DFT results

gas-phase dissociation YCl3(C2H4)⁺ (in loosely held pieces) → YCl3⁺ + C2H4 / ωB97M-V//ωB97X-D3(BJ) (remark: not checked against measurements; DFT may falsely share the charge between the ion's pieces) / ΔE_diss(0 K): 1.40 eV
gas-phase fragmentation of the AlH2(CF3)⁻ anion to AlH(CF3)⁻ and atomic hydrogen / ωB97M-V//ωB97X-D3(BJ) (remark: not checked against measurements) / ΔE_diss(0 K): 2.64 eV
splitting of gaseous TaI⁻ into a neutral tantalum atom and a singly charged iodine anion / ωB97M-V//ωB97X-D3(BJ) (remark: not checked against measurements; includes a large, rough spin-orbit shift; an atom's spin-orbit lowering may be too small) / ΔE_diss(0 K): 1.18 eV
gas-phase dissociation HfF(NMe2)2⁻ → HfF(NMe2) + NMe2⁻ / ωB97M-V//ωB97X-D3(BJ) (remark: not checked against measurements) / ΔE_diss(0 K): 3.62 eV
the gas-phase dissociation ZnH(OEt)⁺ → Zn(OEt)⁺ + H / ωB97M-V//ωB97X-D3(BJ) (remark: not checked against measurements) / ΔE_diss(0 K): 2.55 eV
dissociation of gaseous CrO2(OH)2⁺ into CrO(OH)2 and O⁺ / ωB97M-V//ωB97X-D3(BJ) (remark: not checked against measurements; unsure, as CCSD(T) disagrees; the double hybrid and the other functionals disagree) / ΔE_diss(0 K): 6.51 eV
gas-phase dissociation ZnEt2(OH2)⁻ (in loosely held pieces) → ZnEt(OH2)⁻ (as loosely held pieces) + C2H5 / ωB97M-V//ωB97X-D3(BJ) (remark: not checked against measurements; the ion is at best metastable; a dipole-bound anion wouldn't show in this basis) / ΔE_diss(0 K): 1.42 eV
gas-phase dissociation SnMe2(vinyl)⁻ → SnMe(vinyl) + CH3⁻ / ωB97M-V//ωB97X-D3(BJ) (remark: not checked against measurements) / ΔE_diss(0 K): 3.24 eV
the gas-phase dissociation SrMe⁺ → Sr + CH3⁺ / ωB97M-V//ωB97X-D3(BJ) (remark: not checked against measurements) / ΔE_diss(0 K): 6.01 eV
gas-phase dissociation BF3(SMe2)⁺ (in loosely held pieces) → BF2(SMe2)⁺ + F / ωB97M-V//ωB97X-D3(BJ) (remark: not checked against measurements) / ΔE_diss(0 K): 3.56 eV
gas-phase reaction V(SiH3)3⁻ → V(SiH3)2⁻ + SiH3 / ωB97M-V//ωB97X-D3(BJ) (remark: not checked against measurements) / ΔE_diss(0 K): 2.34 eV
gas-phase dissociation MoO2Cl2(SMe2)⁻ → MoO2Cl2⁻ + Me2S / ωB97M-V//ωB97X-D3(BJ) (remark: not checked against measurements) / ΔE_diss(0 K): 0.22 eV
gas-phase reaction Ru(C2H4)(CO)4⁻ → Ru(CO)4⁻ + C2H4 / ωB97M-V//ωB97X-D3(BJ) (remark: not checked against measurements) / ΔE_diss(0 K): -0.01 eV
gas-phase dissociation AcOtBu⁺ → OtBu⁺ (rearranged) + CH3CO, parent molecule: tert-butyl acetate / ωB97M-V//ωB97X-D3(BJ) (remark: not checked against measurements) / ΔE_diss(0 K): 0.50 eV
anion dissociation (NbOBr3⁻ → NbOBr2 + Br⁻, gas phase) / ωB97M-V//ωB97X-D3(BJ) (remark: not checked against measurements) / ΔE_diss(0 K): 2.94 eV
gas-phase dissociation GaMe2(O2CH)⁻ (rearranged) → GaMe(O2CH) + CH3⁻ / ωB97M-V//ωB97X-D3(BJ) (remark: not checked against measurements) / ΔE_diss(0 K): 3.29 eV
gas-phase dissociation Ti(SiMe3)Cl3⁺ (rearranged) → Ti(SiMe3)Cl2 + Cl⁺ / ωB97M-V//ωB97X-D3(BJ) (remark: not checked against measurements) / ΔE_diss(0 K): 10.63 eV
gas-phase dissociation MoCpCl(CO)3⁺ → MoCpCl(CO)2 + CO⁺ / ωB97M-V//ωB97X-D3(BJ) (remark: not checked against measurements; a ground state's spin is unsure) / ΔE_diss(0 K): 8.03 eV
gas-phase fragmentation of the NbFCl3⁻ anion to NbFCl2⁻ and atomic chlorine / ωB97M-V//ωB97X-D3(BJ) (remark: not checked against measurements) / ΔE_diss(0 K): 4.68 eV
gas-phase dissociation Ru(dmae)⁺ → Ru + dmae⁺ (rearranged), dmae: 2-dimethylaminoethoxo / ωB97M-V//ωB97X-D3(BJ) (remark: not checked against measurements; an atom's spin-orbit lowering may be too small) / ΔE_diss(0 K): 2.53 eV
SiCl2⁺ + NiPr2 dissociation channel of isolated SiCl2(NiPr2)⁺ / ωB97M-V//ωB97X-D3(BJ) (remark: not checked against measurements) / ΔE_diss(0 K): 5.38 eV
the gas-phase dissociation SiH3(OCH2CF3)⁻ → SiH2(OCH2CF3) + H⁻ / ωB97M-V//ωB97X-D3(BJ) (remark: not checked against measurements; the ion is at best metastable) / ΔE_diss(0 K): 2.49 eV
the gas-phase dissociation CoI(CO)⁻ → Co(CO) + I⁻ / ωB97M-V//ωB97X-D3(BJ) (remark: not checked against measurements; unsure, as CCSD(T) disagrees; spin-contaminated) / ΔE_diss(0 K): 2.27 eV
gas-phase dissociation FeCpMe(CO)⁺ → FeCp(CO)⁺ + CH3 / ωB97M-V//ωB97X-D3(BJ) (remark: not checked against measurements; a ground state's spin is unsure) / ΔE_diss(0 K): 1.67 eV